{"formula": "chlorine-functionalized SiO₂(101) in the α-cristobalite phase with 4.9 Cl per nm²", "case": "tricarbonyl(trimethylenemethane)ruthenium adsorbed, 1.63 nm² surface unit cell", "xc": "r²SCAN+rVV10", "μ_cell(after adsorption) − μ_cell(before adsorption), positive for the positive end outward [e Å]": 0.32, "zero-point correction to the adsorption energy, ΔE_ZPE [eV]": 0.02, "harmonic-limit adsorption entropy at 250 °C, 1 bar [J/(mol K)]": -177}
{"formula": "Cu(111) (clean surface)", "case": "butanethiol adsorbed, 0.88 nm² surface unit cell", "xc": "r²SCAN+rVV10", "μ_cell(after adsorption) − μ_cell(before adsorption), positive for the positive end outward [e Å]": 0.55, "work function change ΔΦ on adsorption [eV]": -1.12, "zero-point correction to the adsorption energy, ΔE_ZPE [eV]": 0.00, "harmonic-limit adsorption entropy at 250 °C, 1 bar [J/(mol K)]": -175}
{"formula": "fluorine-functionalized amorphous HfO₂ at a coverage of 6.7 F/nm²", "case": "RuO4 adsorbed, 1.19 nm² surface unit cell", "xc": "r²SCAN+rVV10", "remark": "one patch of a glass that a learned potential made; the slab has a lower form", "μ_cell(after adsorption) − μ_cell(before adsorption), positive for the positive end outward [e Å]": 0.18, "zero-point correction to the adsorption energy, ΔE_ZPE [eV]": 0.02, "harmonic-limit adsorption entropy at 250 °C, 1 bar [J/(mol K)]": -150}
{"formula": "TiN(111), with a full layer of O in the places of the next N, and H on one O in three", "case": "3-hexyne adsorbed, 0.93 nm² cell", "xc": "r²SCAN+rVV10", "μ_cell(after adsorption) − μ_cell(before adsorption), positive for the positive end outward [e Å]": 0.04, "work function change ΔΦ on adsorption [eV]": -0.07, "zero-point correction to the adsorption energy, ΔE_ZPE [eV]": 0.03, "harmonic-limit adsorption entropy at 250 °C, 1 bar [J/(mol K)]": -174}